HSE06 on r2SCAN geometries predicts that C on P's site at the P core of the 30° Shockley partial in InP (space group F-43m) (Burgers vector 1/6⟨112⟩, line along ⟨110⟩, glide plane (111), core structure: glide set, with its core atoms paired along the line, one defect per 16.7 Å of line) (remark: the same calculation in r2SCAN missed its lab check in Si; includes the potential of a charged line, which depends on the cell) has a dislocation binding energy of the defect with charge -1, positive if attractive of 0.40 eV.
HSE06 on r2SCAN geometries gives interstitial Na at the Si core of the Frank partial of vacancy type in SiC (space group P63mc) (4H polytype, Burgers vector 1/4[0001], line along ⟨11-20⟩, fault plane (0001), lowest core structure found, one defect per 12.3 Å of line) (remark: the same calculation in r2SCAN missed its lab check in Si) a dislocation binding energy of the defect with charge +1, positive if attractive of 3.69 eV.
r2SCAN gives substitutional Mn on the Ga site at a perfect screw dislocation in GaAs (space group F-43m, cubic) (Burgers vector 1/2⟨110⟩, line along ⟨110⟩, core structure: glide set, reconstructed with a double period, one defect per 16.0 Å of line) (remark: this method missed its lab check in Si) a dislocation binding energy of the defect with charge -1, positive if attractive of 0.47 eV and a dislocation binding energy of the defect with charge 0, positive if attractive of 0.68 eV.
r2SCAN gives interstitial Na at the 30° Shockley partial in Si (space group Fd-3m) (Burgers vector 1/6⟨112⟩, line along ⟨110⟩, glide plane (111), core structure: glide set, with its core atoms paired along the line, one defect per 15.4 Å of line) (remark: this method missed its lab check) a dislocation binding energy of the defect with charge +1, positive if attractive of 1.76 eV.